Computed values

Crystal	Case	Method	Remark	BE(Hf 4f7/2) relative to E_vac of the surface prior to adsorption (single-line experimental calibration) [eV]
a-HfO2 (6.7 OH/nm²)	surface Hf atom (bonded to 6 O, and to Br of the adsorbate; 3.1 Å below the adsorbate-free surface's top heavy atom) beside reacted SiBr4 (split into Br3Si (on O) and Br (on Hf)), θ = 0.84 nm⁻²	r²SCAN ΔSCF on r²SCAN+rVV10 geometries	its lab check passed, but had no case like this; one small patch, and a learned potential made the glass; its calibration, in a metal, may not carry over; other products may be lower; less sure for a transition metal in a compound	21.07